Simulation summary

formula & system & theory & remark & result \\
\hline
a-HfO₂ with an OH site density of 6.7 sites/nm² & reaction O-H* + Hf(NMe2)4 → O-Hf(NMe2)3* + HNMe2 (Hf(NMe2)4 = tetrakis(dimethylamido)hafnium) at a full inhibitor layer of (dimethylamino)dimethyl(3,3,3-trifluoropropyl)silane (bound by SiMe2(C2H4CF3)(NMe2) + H* → SiC5H10F3* + C2H7N; 1.7 per nm²), less one molecule per cell,, slab cell with a surface area of 1.19 nm² & ωB97M-V//r2SCAN+rVV10 & not checked against measurements; one patch of a glass that a learned potential made & reaction energy (from the separated reactants to the adsorbed products) -1.40 eV; reaction energy (from the separated reactants to the separated products) -2.00 eV \\
bare Cu(111) surface & RuO4 adsorbed on a full inhibitor layer of isopropanol (bound by iPrOH → C3H7O* + ½ H2; 3.4 per nm²), at a gas pressure of 10 Pa, in a 1.48 nm² simulation cell & transition-state theory on r2SCAN+rVV10 & not checked against measurements; the inhibitors move aside, over an unknown barrier; with estimated vibrations & log10 of the equilibrium fractional coverage by the intact molecule, ignoring reactions (250 °C) 0.0 \\
bare Ru(0001) & reaction [C8H17S]* + Ru(EtCp)2 → EtCp* + [C8H17S]Ru(EtCp) (Ru(EtCp)2 = bis(ethylcyclopentadienyl)ruthenium) at a full inhibitor layer of 1-octanethiol (bound by OctSH → C8H17S* + ½ H2; 5.7 per nm²), 1.57 nm² cell, gas at 10 Pa & transition-state theory on r2SCAN+rVV10 & not checked against measurements; an inhibitor lifts off the surface, over an unknown barrier; from a constrained structure, not a true saddle; the final products' energy is unknown; with estimated vibrations & log10 of the net rate per site in s⁻¹, ignoring competing reactions (150 °C) -89.6; log10 of the net rate per site in s⁻¹, ignoring competing reactions (250 °C) -72.8; log10 of the net rate per site in s⁻¹, ignoring competing reactions (350 °C) -61.3 \\
bare (100) face of TiN & MoOCl4 adsorbed on a full inhibitor layer of 3-hexyne (bound by hexyne → C6H9* + ½ H2; 2.8 per nm²), less one molecule per cell,, at a gas pressure of 10 Pa, in a 1.78 nm² simulation cell & transition-state theory on rev-vdW-DF2//r2SCAN+rVV10 & not checked against measurements; its electronic state is in doubt; with estimated vibrations & log10 of the equilibrium fractional coverage by the intact molecule, ignoring reactions (400 °C) 0.0 \\
clean c-TaN(100), distorted & reaction Ru(dmbd)(CO)3 → RuC9H10O3* (in which its C bonds to the surface's N; Ru(dmbd)(CO)3 = tricarbonyl(2,3-dimethylbutadiene)ruthenium), at a gas pressure of 10 Pa, in a 1.54 nm² simulation cell & transition-state theory on rev-vdW-DF2//r2SCAN+rVV10 & this method missed its lab check on sticking probabilities; a structure isn't fully relaxed; includes a rearrangement of the surface; its electronic state is in doubt; the adsorbed molecule has a nearly broken bond; the ideal slab's distortion is peculiar to this cell; with estimated vibrations & log10 of the rate constant of the reaction from the adsorbed state in s⁻¹ (250 °C) 2.4 \\
a-SiO₂ with an OH site density of 4.1 sites/nm² & reaction OH* + Si(nBu)(OH)3 → C4H11O3Si* + H2O (Si(nBu)(OH)3 = butyltrihydroxysilane), at a gas pressure of 10 Pa, in a 1.45 nm² simulation cell & transition-state theory on rev-vdW-DF2//r2SCAN+rVV10 & this method missed its lab check on sticking probabilities; a higher saddle may lie on the way; one patch of a glass that a learned potential made; the adsorbed and transition states count from slightly different forms of the surface; the reference surface relaxed to a lower form; the slab has a lower form & log10 of the net rate per site in s⁻¹, ignoring competing reactions (150 °C) -3.7; log10 of the net rate per site in s⁻¹, ignoring competing reactions (250 °C) -3.9; log10 of the net rate per site in s⁻¹, ignoring competing reactions (350 °C) -3.9; log10 of the net rate per site in s⁻¹, ignoring competing reactions (450 °C) -4.0 \\
amorphous MoO3 with 4.1 OH per nm² (a model of molybdenum's native oxide), carrying the product of O-H* + Mo(NtBu)2(NMe2)2 → O-Mo(NtBu)2(NMe2)* + HNMe2 & H2 adsorbed, at a gas pressure of 10 Pa, in a 1.46 nm² simulation cell & transition-state theory on optB88-vdW//r2SCAN+rVV10 & not checked against measurements; one patch of a glass that a learned potential made & log10 of the equilibrium fractional coverage by the intact molecule, ignoring reactions (250 °C) -7.3 \\
bare Mo(110) surface & MoF6 adsorbed on a full inhibitor layer of acetic acid (bound by AcOH → C2H3O* + O* + ½ H2; 3.9 per nm²), slab cell with a surface area of 1.54 nm² & transition-state theory on rev-vdW-DF2//r2SCAN+rVV10 & not checked against measurements; the adsorbed precursor is ionized, so this holds only at about one per cell; with estimated vibrations & Arrhenius activation energy of molecular desorption (400 °C) 0.82 eV; log10 of the rate constant of molecular desorption in s⁻¹ (250 °C) 7.4; log10 of the rate constant of molecular desorption in s⁻¹ (400 °C) 9.2; log10 of the rate constant of molecular desorption in s⁻¹ (550 °C) 10.3 \\
a-Al₂O₃ with an OH site density of 7.2 sites/nm² & reaction O-[C3H9Si]* + MoO2(acac)2 → O-MoO(acac)2(O[C3H9Si])* (MoO2(acac)2 = bis(acetylacetonato)dioxomolybdenum) at a full inhibitor layer of (dimethylamino)trimethylsilane (bound by SiMe3(NMe2) + H* → SiC3H9* + C2H7N; 2.7 per nm²), less one molecule per cell,, slab cell with a surface area of 1.11 nm² & r2SCAN+rVV10 & an unconfirmed saddle; one patch of a glass that a learned potential made; the slab has a lower form & Bader charge of the reacting Si atom at the transition state 3.03 e; Bader charge of the reacting Mo atom at the transition state 2.77 e \\
AlN(0001), with NH2 on three in four of the top Al atoms and NH3 on the rest, carrying the product of Mo(PhEt)2 → Mo(PhEt)* + PhEt & H2 adsorbed, slab cell with a surface area of 1.00 nm² & r2SCAN+rVV10 & its electronic state is in doubt; the polar slab has an unscreened field; the precursor's own reaction is doubtful & shortest distance from the molecule's H to the surface's H 2.54 Å; net Bader charge of the adsorbed molecule 0.00 e \\
a-Si₃N₄ surface bearing 4.3 NH₂ groups and 4.3 NH groups per nm² & Mo(C6H6)2 adsorbed on a full inhibitor layer of acetylacetone (enol) (bound by Hacac + NH2* → C5H7O2* + NH3; 3.4 per nm²), less one molecule per cell,, slab cell with a surface area of 1.16 nm² & r2SCAN+rVV10 & not checked against measurements; a structure isn't fully relaxed; one patch of a glass that a learned potential made; the slab has a lower form & molecular adsorption energy (negative if bound) -0.69 eV \\
bare NiAl(110) & reaction Ru(EtCp)2 → C14H17Ru* + H* (by C-H scission; Ru(EtCp)2 = bis(ethylcyclopentadienyl)ruthenium), 0.92 nm² cell & rev-vdW-DF2//r2SCAN+rVV10 & r2SCAN+rVV10 missed its lab check on barriers; crowded by its periodic images & activation barrier (from the adsorbed state) 0.88 eV; transition-state energy (relative to the separated reactants) 0.02 eV \\
bare W(110) & reaction C8H10N* + H2 → PhNMe2 + H* at a full inhibitor layer of N,N-dimethylaniline (bound by PhNMe2 → C8H10N* + ½ H2; 2.0 per nm²), 1.48 nm² cell, gas at 10 Pa & transition-state theory on optB88-vdW//r2SCAN+rVV10 & r2SCAN+rVV10 missed its lab check on layers' densities and losses; other bonds change too; the loss may only thin the layer & log10 of the net rate per site in s⁻¹, ignoring competing reactions (150 °C) -15.1; log10 of the net rate per site in s⁻¹, ignoring competing reactions (250 °C) -8.2; log10 of the net rate per site in s⁻¹, ignoring competing reactions (350 °C) -4.0; log10 of the net rate per site in s⁻¹, ignoring competing reactions (450 °C) -2.2 \\
wurtzite CoO(0001) with 5.7 bridging OH per nm² (a model of cobalt's native oxide), carrying the product of RuCp2 → C10H9Ru* + H* (by C-H scission, and then H2O leaves to the gas, taking the surface's OH with it) & H2 adsorbed, at a gas pressure of 10 Pa, in a 1.40 nm² simulation cell & transition-state theory on r2SCAN+rVV10 & not checked against measurements; the precursor's own reaction is doubtful & log10 of the equilibrium fractional coverage by the intact molecule, ignoring reactions (250 °C) -7.6 \\